Simulation summary

orthorhombic CsH₄RbSr in Cmcm by SCAN+rVV10 → volume 24.6 Å3/atom